At the r2SCAN meta-GGA level, the titanium vanadium boride TiVB2 in P2_1/m shows a density of 5.14 g/cc, an atomization energy per atom of 6.33 eV/atom and a density of states at the Fermi level of 0.464 per eV per atom.
According to optB86b-vdW, Ba8CuZnGa2N8 in Pmmm has a density of 5.57 g/cc, an E_compound − E_competing phases of 48 meV/atom and a density of states at the Fermi level of 0.30 per eV per atom.
At the r2SCAN meta-GGA level, the hafnium tin carbide HfSnC6 in P6_3mc shows a density of 4.12 g/cc, an E_compound − E_competing phases of 1083 meV/atom and an atomization energy per atom of 6.10 eV/atom.
According to r²SCAN+rVV10, S2Si in Pmc2_1 has a density of 2.37 g/cc and an atomization energy per atom of 4.34 eV/atom. Measurements on S2Si (Ibam) find a density of 2020 kg/m³ (298 K) and a cohesive energy of 4.21 eV per atom (heats of formation).
According to r2SCAN meta-GGA, the niobium nitride Nb7N8 in Fm-3m has a density of 7.64 g/cc, an E_compound − E_competing phases of 146 meV/atom, an atomization energy per atom of 6.71 eV/atom and a density of states at the Fermi level of 0.50 per eV per atom.
According to DFT (PBEsol), the neodymium scandium germanide Nd3Sc2Ge3 in P6_3/mcm has a density of 6.44 g/cc, an E_compound − E_competing phases of 37 meV/atom and a density of states at the Fermi level of 1.25 per eV per atom.
According to r²SCAN+rVV10, HgIn4P4S in R3m has a density of 5.31 g/cc, an E_compound − E_competing phases of 26 meV/atom and an atomization energy per atom of 3.20 eV/atom.
At the r2SCAN meta-GGA level, O4SiTi in Cmmm shows a density of 4.26 g/cc, an E_compound − E_competing phases of 142 meV/atom and an atomization energy per atom of 6.48 eV/atom.
At the r²SCAN+rVV10 level, the sodium indium nitride NaIn2N2 in R-3m shows a density of 5.64 g/cc, an E_compound − E_competing phases of 169 meV/atom and an atomization energy per atom of 3.22 eV/atom.
According to r2SCAN meta-GGA, Ca2La3GeAs2N in Cmcm has a density of 5.48 g/cc, an E_compound − E_competing phases of 30 meV/atom, an atomization energy per atom of 4.76 eV/atom and a density of states at the Fermi level of 0.04 per eV per atom.
At the r²SCAN+rVV10 level, the bismuth aluminum sulfide BiAl3S3 in R3m shows a density of 3.88 g/cc, an E_compound − E_competing phases of 100 meV/atom and an atomization energy per atom of 4.08 eV/atom.
At the r2SCAN meta-GGA level, TaO2 in Fm-3m shows a density of 11.44 g/cc, an E_compound − E_competing phases of 297 meV/atom, an atomization energy per atom of 7.14 eV/atom and a density of states at the Fermi level of 0.47 per eV per atom. Experimentally, TaO2 (tetragonal, P42/mnm) has a density of 10 g/cm³ (298 K).
At the r2SCAN meta-GGA level, the Co-Ni-Pt compound Co4Ni3Pt in P4/mmm shows a density of 11.09 g/cc, an E_compound − E_competing phases of 28 meV/atom, an atomization energy per atom of 4.86 eV/atom and a density of states at the Fermi level of 0.65 per eV per atom.
At the r2SCAN meta-GGA level, Ge7Ru16Si9 in R3 shows a density of 9.09 g/cc, an E_compound − E_competing phases of 14 meV/atom and an atomization energy per atom of 5.79 eV/atom.
At the r²SCAN+rVV10 level, 1T-PtS2 shows a density of 7.68 g/cc, an E_compound − E_competing phases of -98 meV/atom and an atomization energy per atom of 4.54 eV/atom. In the lab, it shows a density of 7.85 g/cm³ (300 K) and a cohesive energy of 4.25 eV per atom (heats of formation).
According to r2SCAN meta-GGA, CMo3Si in Cmcm has a density of 8.41 g/cc, an E_compound − E_competing phases of 91 meV/atom, an atomization energy per atom of 6.03 eV/atom and a density of states at the Fermi level of 0.66 per eV per atom.
At the r2SCAN meta-GGA level, Zr6TaN8 in Fm-3m shows a density of 7.46 g/cc, an E_compound − E_competing phases of 9 meV/atom, an atomization energy per atom of 7.15 eV/atom and a density of states at the Fermi level of 0.27 per eV per atom.
At the r²SCAN+U level, LiWOF4 in P4/n shows a density of 5.27 g/cc and an E_compound − E_competing phases of -8 meV/atom.
At the r2SCAN meta-GGA level, the tantalum copper germanide Ta5CuGe2 in I4/mcm shows a density of 14.15 g/cc, an E_compound − E_competing phases of 80 meV/atom, an atomization energy per atom of 6.67 eV/atom and a density of states at the Fermi level of 0.57 per eV per atom.
According to r2SCAN meta-GGA, the barium germanide BaGe in Cmcm has a density of 5.27 g/cc, an E_compound − E_competing phases of -30 meV/atom, an atomization energy per atom of 3.68 eV/atom and a density of states at the Fermi level of 0.23 per eV per atom.
According to r²SCAN+U+rVV10, the mercury nickel oxide Hg2Ni3O8 in C2/m has a density of 8.19 g/cc and an E_compound − E_competing phases of 92 meV/atom.
According to r2SCAN meta-GGA, the calcium tantalum silicide Ca3Ta2Si in P4/nmm has a density of 5.29 g/cc, an E_compound − E_competing phases of 147 meV/atom, an atomization energy per atom of 4.63 eV/atom and a density of states at the Fermi level of 0.67 per eV per atom.
At the r2SCAN meta-GGA level, the sodium barium oxide Na2BaO in P4/nmm shows a density of 2.83 g/cc, an E_compound − E_competing phases of 61 meV/atom, an atomization energy per atom of 3.08 eV/atom and a density of states at the Fermi level of 0.25 per eV per atom.
At the r2SCAN meta-GGA level, the palladium silicide Pd2Si in I4/mmm shows a density of 8.71 g/cc, an E_compound − E_competing phases of 61 meV/atom, an atomization energy per atom of 4.91 eV/atom and a density of states at the Fermi level of 0.36 per eV per atom. When Pd2Si (hexagonal, large cell, P-62m) is measured, the density is 9.46 g/cm³.
According to r2SCAN meta-GGA, AsB4P3 in I-42m has a density of 3.61 g/cc, an E_compound − E_competing phases of 13 meV/atom and an atomization energy per atom of 5.11 eV/atom.
At the r²SCAN+rVV10 level, ZnCN2 in P42/mmc shows a density of 3.44 g/cc, an E_compound − E_competing phases of 44 meV/atom and an atomization energy per atom of 4.87 eV/atom.
According to r2SCAN meta-GGA, MgZn3O4 in R3m has a density of 5.00 g/cc, an E_compound − E_competing phases of 40 meV/atom and an atomization energy per atom of 4.12 eV/atom.
According to r²SCAN+U, Lu3BiMo2O12 in P2 has a density of 8.40 g/cc and an E_compound − E_competing phases of 28 meV/atom.
At the r2SCAN meta-GGA level, AlB2-type ZrB2 in P6/mmm shows a density of 6.08 g/cc, an E_compound − E_competing phases of -280 meV/atom and a density of states at the Fermi level of 0.09 per eV per atom. In the lab, it shows a density of 6.17 g/cm³ (ceramic, hot-pressed).
At the r²SCAN+rVV10 level, FHXe in R3m shows a density of 3.99 g/cc, an E_compound − E_competing phases of 1141 meV/atom and an atomization energy per atom of 1.10 eV/atom.
According to r2SCAN meta-GGA, the Ca-Mg-Zn compound Ca2MgZn in Fm-3m has a density of 2.55 g/cc, an E_compound − E_competing phases of 66 meV/atom and a density of states at the Fermi level of 0.70 per eV per atom.
At the r²SCAN+U level, RaNiO3 in Pnma shows a density of 6.26 g/cc and an E_compound − E_competing phases of 332 meV/atom.